DFT results

Task: estimate the r2SCAN result for Ta2VC3(010) surface [Immm, #71] (d_slab = 4.4 Å).
Answer: DOS within ~0.2 eV of E_F 0.405 states/eV per atom

Q: What does PBE give for AlCu(110) surface [P4/mmm, #123] (d_slab = 5.9 Å)?
A: The DOS within ~0.2 eV of E_F is 0.352 states/eV per atom.